Computed values

1. InAs (indium arsenide) (P6₃mc), using the InSb cell parameters: PBE+D3(BJ) (remark: doubtful) shear modulus (Hill average) 19.70 GPa, Young's modulus (Hill average) 42.26 GPa, elastic constant C11 44.37 GPa, elastic constant C12 5.90 GPa, elastic constant C13 -0.68 GPa, elastic constant C33 50.37 GPa [experiment: unstrained InAs (F-43m): shear modulus = 28 GPa, Young's modulus = 74 GPa]
2. Y₂CaSe₄ (Fd3̄m): MACE-MPA-0 (machine-learned potential) shear modulus (Hill average) 7.70 GPa, Young's modulus (Hill average) 21.80 GPa, elastic constant C11 46.04 GPa, elastic constant C12 41.59 GPa, elastic constant C44 16.48 GPa, Poisson's ratio (Hill average) 0.416
3. Li₂GaAlGe₂ (Ima2): PET-OMat-S (machine-learned potential) shear modulus (Hill average) 47.73 GPa, Young's modulus (Hill average) 113.7 GPa, highest zone-centre vibration of the computed cell 368.2 cm⁻¹, energy relative to the R3m order 0.618 meV/atom, Poisson's ratio (Hill average) 0.191, longitudinal speed of sound in a polycrystal 5.676 km/s
4. Cd₃Mg₃S₅Se (Pmm2): SevenNet-0 (machine-learned potential) shear modulus (Hill average) 28.34 GPa, Young's modulus (Hill average) 74.78 GPa, Poisson's ratio (Hill average) 0.319, longitudinal speed of sound in a polycrystal 4.869 km/s, transverse speed of sound in a polycrystal 2.509 km/s, elastic Debye temperature 308.3 K
5. L12-ordered AuNi₃: EAM (force field) shear modulus (Hill average) 49.66 GPa, Young's modulus (Hill average) 133.8 GPa, elastic constant C11 182.9 GPa, elastic constant C12 127.2 GPa, elastic constant C44 73.11 GPa, Poisson's ratio (Hill average) 0.347
6. In₂GaBSb₄ (R3m): PET-OMat-S (machine-learned potential) shear modulus (Hill average) 20.47 GPa, Young's modulus (Hill average) 53.32 GPa, elastic constant C11 68.42 GPa, elastic constant C12 32.39 GPa, elastic constant C13 27.05 GPa, elastic constant C33 98.12 GPa
7. S (P3121): PET-OMat-S (machine-learned potential) shear modulus (Hill average) 3.79 GPa, Young's modulus (Hill average) 9.27 GPa, elastic constant C11 2.63 GPa, elastic constant C12 0.08 GPa, elastic constant C13 0.03 GPa, elastic constant C33 83.14 GPa [experiment: S (Fddd): Young's modulus = 19.5 GPa; S (orthorhombic, Fddd): shear modulus = 5.3 GPa (single crystal, 298 K, isotropic aggregate value)]
8. MnFeCo₃Ni₃ (P4̄m2): SevenNet-0 (machine-learned potential) shear modulus (Hill average) 47.86 GPa, Young's modulus (Hill average) 127.4 GPa, elastic constant C11 178.5 GPa, elastic constant C12 113.3 GPa, elastic constant C13 106.0 GPa, elastic constant C33 139.2 GPa
9. Hf₂TiC₃ (I4/mmm): PET-OMat-S (machine-learned potential) shear modulus (Hill average) 164.8 GPa, Young's modulus (Hill average) 399.8 GPa, elastic constant C11 448.3 GPa, elastic constant C12 140.2 GPa, elastic constant C13 106.7 GPa, elastic constant C33 483.3 GPa
10. Mo₁₂Pt₂AgAl (P2/m): EAM (force field) shear modulus (Hill average) 106.5 GPa, Young's modulus (Hill average) 277.3 GPa, Poisson's ratio (Hill average) 0.302, longitudinal speed of sound in a polycrystal 5.927 km/s, transverse speed of sound in a polycrystal 3.155 km/s, elastic Debye temperature 414.2 K
11. ordered In₀.₅Ga₀.₅N (P4/mmm): revPBE shear modulus (Hill average) 104.3 GPa, Young's modulus (Hill average) 256.9 GPa, elastic constant C11 317.1 GPa, elastic constant C12 46.08 GPa, elastic constant C13 111.0 GPa, elastic constant C33 261.6 GPa
12. TiSi₂C₃ (P3m1): PET-MAD-S 1.6 (machine-learned potential) shear modulus (Hill average) 116.3 GPa, Young's modulus (Hill average) 289.9 GPa, elastic constant C11 388.7 GPa, elastic constant C12 94.95 GPa, elastic constant C13 86.75 GPa, elastic constant C33 399.1 GPa
13. ZrTi₅N₆ (C2/m): GFN1-xTB (tight binding) shear modulus (Hill average) 116.2 GPa, Young's modulus (Hill average) 298.9 GPa, Poisson's ratio (Hill average) 0.286, longitudinal speed of sound in a polycrystal 7.912 km/s, transverse speed of sound in a polycrystal 4.330 km/s, elastic Debye temperature 684.6 K
14. ordered Mg₀.₂₅Cd₀.₇₅ (P6̄m2): PET-OMat-S (machine-learned potential) shear modulus (Hill average) 7.31 GPa, Young's modulus (Hill average) 20.61 GPa, elastic constant C11 46.22 GPa, elastic constant C12 29.20 GPa, elastic constant C13 36.13 GPa, elastic constant C33 49.19 GPa [experiment: Mg0.25Cd0.75 (P63/mmc): shear modulus = 11 GPa (Voigt average from measured stiffnesses)]
15. RuRhAl₂ (Fm3̄m): MACE-MPA-0 (machine-learned potential) shear modulus (Hill average) 138.7 GPa, Young's modulus (Hill average) 341.7 GPa, elastic constant C11 412.8 GPa, elastic constant C12 112.1 GPa, elastic constant C44 131.4 GPa, Poisson's ratio (Hill average) 0.232
16. PbYGaO₄ (I4mm): MACE-MPA-0+D3(BJ) (machine-learned potential) shear modulus (Hill average) 63.49 GPa, Young's modulus (Hill average) 165.1 GPa, elastic constant C11 231.5 GPa, elastic constant C12 92.20 GPa, elastic constant C13 114.4 GPa, elastic constant C33 153.4 GPa
17. ordered AlP₀.₂₅Sb₀.₇₅ (Pmm2): r2SCAN shear modulus (Hill average) 36.24 GPa, Young's modulus (Hill average) 91.04 GPa, Poisson's ratio (Hill average) 0.256, Vickers hardness (empirical estimate) 5.472 GPa, longitudinal speed of sound in a polycrystal 5.341 km/s
18. HgBeS₂ (P6₃mc): PET-OMAD-S (machine-learned potential) shear modulus (Hill average) 29.82 GPa, Young's modulus (Hill average) 78.10 GPa, elastic constant C11 91.10 GPa, elastic constant C12 45.25 GPa, elastic constant C13 47.92 GPa, elastic constant C33 177.7 GPa
19. Fe₂PdNi₉ (Cmmm): EAM (force field) shear modulus (Hill average) 68.32 GPa, Young's modulus (Hill average) 179.5 GPa, Poisson's ratio (Hill average) 0.314, longitudinal speed of sound in a polycrystal 5.266 km/s, transverse speed of sound in a polycrystal 2.744 km/s, elastic Debye temperature 406.4 K
20. Au₂ScGaO₄ (P3̄m1): PBE shear modulus (Hill average) 47.25 GPa, Young's modulus (Hill average) 127.5 GPa, elastic constant C11 197.6 GPa, elastic constant C12 79.41 GPa, elastic constant C13 100.0 GPa, elastic constant C33 372.8 GPa
21. cubic elpasolite K₂NaCrF₆: PBE shear modulus (Hill average) 25.24 GPa, Young's modulus (Hill average) 63.46 GPa, elastic constant C11 86.91 GPa, elastic constant C12 21.90 GPa, elastic constant C44 21.29 GPa, largest spin moment on one atom 2.801 μB
22. Sb4S3Te3 (C2/m): PET-OMat-S+D3(BJ) (machine-learned potential) shear modulus (Hill average) 18.03 GPa, Young's modulus (Hill average) 45.51 GPa, Poisson's ratio (Hill average) 0.262, longitudinal speed of sound in a polycrystal 3.142 km/s, transverse speed of sound in a polycrystal 1.784 km/s, elastic Debye temperature 193.8 K
23. TaNb₃Si₂C₆ (P3m1): PET-OMAD-S (machine-learned potential) shear modulus (Hill average) 69.13 GPa, Young's modulus (Hill average) 186.1 GPa, elastic constant C11 315.7 GPa, elastic constant C12 134.9 GPa, elastic constant C13 136.6 GPa, elastic constant C33 375.9 GPa
24. Al (aluminum), initial structure: R3̄m: PET-MAD-S 1.6 (machine-learned potential) shear modulus (Hill average) 31.16 GPa, Young's modulus (Hill average) 83.15 GPa, energy relative to the hcp structure -48.34 meV/atom [experiment: shear modulus = 25 GPa, Young's modulus = 70.3 GPa (isotropic)]